Compound & Space group & System & Method & Remark & Lowest zone-center optical phonon frequency (negative if imaginary) [cm^-1] \\
\hline
Cu$_3$TaAs$_2$I$_2$ & Cmm2, no. 35 & at 1.5 GPa & PET-MAD-S 1.6 (machine-learned potential) & - & 52.50 \\
Sc$_6$InN$_7$ & R$\bar{3}$m, no. 166 & - & MACE-MPA-0 (machine-learned potential) & - & 76.80 \\
CsCl-type LaZn & - & -2% biaxial strain in the (111) plane & DFT-LDA & - & 110.9 \\
CdNiO$_2$ & P3m1, no. 156 & - & MACE-MPA-0 (machine-learned potential) & doubtful: it relaxed to a cell whose proportions differ from the given one's by over 8% & 75.66 \\